At the r2SCAN+rVV10 level, C13H8BBr9N6Pd (P-1, #2) shows a number of electrons in occupied 4d states per Pd atom of 8.8, a Pd 4d-band center vs. VBM (occupied states) of -1.41 eV, a number of electrons in occupied 2p states per B atom of 1.8, a B 2p-band center vs. VBM (occupied states) of -5.40 eV, a number of electrons in occupied 2p states per C atom of 2.6 and a C 2p-band center vs. VBM (occupied states) of -5.10 eV.

According to r2SCAN shifted to the HSE06 gap, Ac2TeSF2 (P-3m1, #164) has a theoretical E_onset − E_g of 0.07 eV, a photon energy at which the direct absorption coefficient reaches 10 μm⁻¹ of 3.65 eV, a direct absorption coefficient at 589 nm of 0.00 per μm and a limiting efficiency of a 0.5-micrometre-thick solar cell based on the direct absorption spectrum of 13.0 %.